HSE06 ΔSCF on r2SCAN geometries predicts that a-InGaZnO (In:Ga:Zn = 10:1:1) (pristine structure) (remark: such values missed their lab check; a learned potential made the glass) has a change in the mean binding-energy difference O 1s less Ga 2p (relative to crystalline β-Ga2O3, mean over 4 quenched samples) of -0.43 eV, a change in the mean binding-energy difference O 1s less Ga 2p (relative to crystalline β-Ga2O3, lowest of 4 quenched samples) of -0.54 eV, a change in the mean binding-energy difference O 1s less Ga 2p (relative to crystalline β-Ga2O3, highest of 4 quenched samples) of -0.32 eV, a scatter (1σ) of the change in the mean binding-energy difference O 1s less Ga 2p (over 4 quenched samples) of 0.09 eV, a change in the mean binding-energy difference O 1s less In 3d (relative to crystalline In2O3, mean over 4 quenched samples) of -0.12 eV and a change in the mean binding-energy difference O 1s less In 3d (relative to crystalline In2O3, lowest of 4 quenched samples) of -0.18 eV.
scalar-relativistic LDA gives an isolated C⁰–Mg⁰ atom pair (energy: CM frame, scattering: classical, potential: repulsive part, state: lowest found) (remark: not checked against measurements) a momentum-transfer cross section (at 100 eV) of 1.65 Å², a momentum-transfer cross section (at 300 eV) of 0.822 Å², a momentum-transfer cross section (at 1000 eV) of 0.336 Å² and a momentum-transfer cross section (at 3000 eV) of 0.115 Å².
PBE0-D3(BJ)//ωB97X-D3(BJ) gives the homogeneous gas-phase protolytic reaction between MoOF4 and N2H4 producing MoO(NH2NH)F3 and HF (remark: the same calculation in ωB97M-V missed its lab check on activation energies) an activation enthalpy at 298 K (from separated reactants, singlet path) of -12.8 kJ/mol.
r2SCAN+rVV10//rev-vdW-DF2 predicts that decomposition of adsorbed MoO(OH) to adsorbed MoO and adsorbed OH on the Mo(110) surface (remark: the same calculation in rev-vdW-DF2 missed its lab check) has an activation barrier from the adsorbed reactant of 0.50 eV.
HSE06 predicts that monoclinic P21/c HfO2 with 9.38% cation-site Mn doping and 4.69% of O sites vacant for charge compensation (zero pressure, one Hf29Mn3O61 SQS) (remark: not checked against measurements) has a calculated band gap (counting any defect levels) of 3.45 eV.
r2SCAN+rVV10 gives atomic H adsorbed on fluorinated monoclinic ZrO2(-111), with 18.0 F per nm² (surface concentration 0.75E14 cm-2) (remark: not checked against measurements; the surface is metastable, as it has a lower form; a bond of the surface opens) an adsorption energy (negative if bound) of -1.08 eV and an adsorption energy (against half a free H2 molecule) of 1.26 eV.
HSE06 predicts that H interstitial in an amorphous Ga-Zn mixed oxide (Ga:Zn = 1:5 by moles of metal) (remark: a learned potential made the glass; not checked against measurements) has a standard deviation over sites of the lowest single-hop barrier (charge +1, the proton moves to another O) of 0.28 eV and a standard deviation over sites of the lowest single-hop barrier (charge -1, H moves among the metals) of 0.33 eV.
r2SCAN with half a core hole predicts that the mean spectrum of 32 random O atoms in low-density a-InGaZnO4 model with ρ = 5.53 g·cm⁻³ (non-defective, convolved with a 1 eV broadening function, energies calibrated using the peak observed for ZnO) (remark: not checked against measurements; a learned potential made the glass) has a peak cross-section of the O K-edge absorption (the only peak) of 0.92 Mb.
HSE06-D3(BJ)//r2SCAN+rVV10 predicts that the reaction Si-H* + Ru(EtCp)2 → Si-Ru(EtCp)* + EtCpH (Ru(EtCp)2 = bis(ethylcyclopentadienyl)ruthenium) at a full inhibitor layer of butylphosphonic acid (bound by BuPO3H2 + H* → PC4H10O3* + H2; 5.1 per nm²), less one molecule per cell, on Si(100)-(2×1) with two H per dimer, one on each dimer atom (1.18 nm² surface unit cell) (remark: not checked against measurements; a structure isn't fully relaxed; a surface atom is drawn up, over an unknown barrier; from a constrained structure, not a true saddle; its electronic state is in doubt; other bonds change too) has a transition-state energy (relative to the separated reactants) of 6.47 eV and an activation barrier (from the adsorbed state) of 7.22 eV.
LC-ωPBE predicts that a Si dangling bond (backed by three Si, a centre of the Pb family) near the interface of SiO2 on (110)-oriented Si (0.9 Å into the Si from interface 1, total charge 0, reaction: Si• + H2O → Si-OH + H) (remark: one path at one site in one model; the bonds that change differ from those named; the released atom ends up bonded, not free; not checked against measurements) has an energy of the transition state relative to the neutral dangling bond alone and H2O in the gas of 1.09 eV and an energy of the final state relative to the neutral dangling bond alone and H2O in the gas of -0.05 eV.
r2SCAN+rVV10 predicts that one Ni atom on free-standing pristine monolayer 1H-MoSe2 (at the transition state for passing through) has a deformation energy of the sheet of 2.28 eV.
r2SCAN+rVV10 gives one Co atom on free-standing graphene with a divacancy whose 4 rim atoms are each terminated by one H (where the atom settles on the sheet) a Bader charge of Co of 0.46 e, a Hirshfeld moment of Co of 2.56 μB, a net spin moment of 3 μB and a shortest Co-C distance of 2.12 Å.
r²SCAN predicts that silicon dioxide (SiO2) (space group P3121) (trigonal α-quartz lattice, stretched along [0001], other strains unconstrained) (remark: past the peak, where the crystal may have given way; past the first instability in r2SCAN) has a distance between the Si-O neighbours that the load stretches most (at 48.8% tensile strain) of 1.878 Å.
ωB97M-V//ωB97X-D3(BJ) predicts that the gas-phase dissociation TaO2Br⁻ → TaO2⁻ + Br (remark: not checked against measurements) has a dissociation energy at 0 K of 4.42 eV.
rev-vdW-DF2 gives the sublimation 1/2 Ga2(C8H18As)2(Et)4(s) → GaAsC12H28(g) (C8H18As has SMILES CC(C)(C)[As-]C(C)(C)C) (hypothetical P2/c molecular crystal with 2 formula units in the primitive cell, packing taken from the In analog) (remark: this method missed its lab check on differences between like compounds; probably too high, as the crystal has no thermal expansion or disorder) a sublimation entropy at 298 K and 1 bar of 260 J/(mol K).
rev-vdW-DF2 predicts that the band of the O-H stretch of weakly hydrogen-bonded OH bonded to two Al (2 modes per cell) at the reacting site after the step O-H* + SiCl4 → O-SiCl3* + HCl on hydroxylated α-Al2O3(0001), with 15.3 bridging OH per nm² (1.4 nm² cell) (remark: the product may have lower forms) has a mean length of the stretching bonds of 0.970 Å.